First-principles data

Ag$_2$OF (Imma, #74) / r²SCAN / principal component of the electric field gradient at the oxygen site: 5.81 ×10²¹ V/m² / η$_Q$(O): 0.94 / absolute value of eQV_zz/h at the oxygen nucleus: 3.59 MHz / highest O NQR frequency: 0.961 MHz / principal component of the electric field gradient at the fluorine site: 6.04 ×10²¹ V/m² / η$_Q$(F): 0.92
VCrRh (P4/nmm, #129) / r²SCAN / principal component of the electric field gradient at the vanadium site: 0.86 ×10²¹ V/m² / η$_Q$(V): 0.00 / absolute value of eQV_zz/h at the vanadium nucleus: 1.08 MHz / highest V NQR frequency: 0.231 MHz / principal component of the electric field gradient at the chromium site: 0.83 ×10²¹ V/m² / η$_Q$(Cr): 0.00
NiRhIrPd (P4mm, #99) / r²SCAN / principal component of the electric field gradient at the nickel site: 2.13 ×10²¹ V/m² / η$_Q$(Ni): 0.00 / absolute value of eQV_zz/h at the nickel nucleus: 8.36 MHz / highest Ni NQR frequency: 4.18 MHz / principal component of the electric field gradient at the rhodium site: -1.50 ×10²¹ V/m² / η$_Q$(Rh): 0.00
Ba$_2$CaAl$_2$Ge$_2$ (Immm, #71) / r²SCAN / principal component of the electric field gradient at the germanium site: 1.43 ×10²¹ V/m² / η$_Q$(Ge): 0.92 / absolute value of eQV_zz/h at the germanium nucleus: 6.76 MHz / highest Ge NQR frequency: 1.05 MHz
Sr$_2$GeO$_4$ (Pnma, #62) / r²SCAN / principal component of the electric field gradient at the germanium site: 3.71 ×10²¹ V/m² / η$_Q$(Ge): 0.80 / absolute value of eQV_zz/h at the germanium nucleus: 17.6 MHz / highest Ge NQR frequency: 2.77 MHz
CaBO$_2$(OH) (P2$_1$/c, #14) / r²SCAN / principal component of the electric field gradient at the calcium site: -1.94 ×10²¹ V/m² / η$_Q$(Ca): 0.51 / absolute value of eQV_zz/h at the calcium nucleus: 1.91 MHz / highest Ca NQR frequency: 0.399 MHz / principal component of the electric field gradient at the hydrogen site: 2.33 ×10²¹ V/m² / η$_Q$(H): 0.14
KSr$_2$RuO$_5$ (Immm, #71) / r²SCAN / principal component of the electric field gradient at the potassium site: 3.18 ×10²¹ V/m² / η$_Q$(K): 0.03 / absolute value of eQV_zz/h at the potassium nucleus: 4.63 MHz / highest K NQR frequency: 2.32 MHz / principal component of the electric field gradient at the strontium site: 4.41 ×10²¹ V/m² / η$_Q$(Sr): 0.74
Y$_6$Rh$_2$N (P2$_1$/c, #14) / r²SCAN / principal component of the electric field gradient at the rhodium site: 9.31 ×10²¹ V/m² / η$_Q$(Rh): 0.25 / principal component of the electric field gradient at the nitrogen site: 0.88 ×10²¹ V/m² / η$_Q$(N): 0.85 / absolute value of eQV_zz/h at the nitrogen nucleus: 0.435 MHz / highest N NQR frequency: 0.418 MHz
SrAgZnAl2 (Imm2) / r²SCAN / principal component of the electric field gradient at the zinc site: 1.88 ×10²¹ V/m² / η$_Q$(Zn): 0.11 / absolute value of eQV_zz/h at the zinc nucleus: 5.55 MHz / highest Zn NQR frequency: 1.66 MHz
SrLa$_2$AlN (P4/mmm, #123) / r2SCAN+rVV10 / principal component of the electric field gradient at the nitrogen site: 1.50 ×10²¹ V/m² / η$_Q$(N): 0.00 / absolute value of eQV_zz/h at the nitrogen nucleus: 0.743 MHz / highest N NQR frequency: 0.557 MHz
Hf$_6$MoIr$_5$ (Cmmm, #65) / r²SCAN / principal component of the electric field gradient at the molybdenum site: 1.21 ×10²¹ V/m² / η$_Q$(Mo): 0.28 / absolute value of eQV_zz/h at the molybdenum nucleus: 0.641 MHz / highest Mo NQR frequency: 0.189 MHz
Sr$_5$Ag$_2$O$_8$ (I4/mmm, #139) / r²SCAN / principal component of the electric field gradient at the silver site: 3.23 ×10²¹ V/m² / η$_Q$(Ag): 0.00 / principal component of the electric field gradient at the oxygen site: 13.5 ×10²¹ V/m² / η$_Q$(O): 0.12 / absolute value of eQV_zz/h at the oxygen nucleus: 8.36 MHz / highest O NQR frequency: 2.50 MHz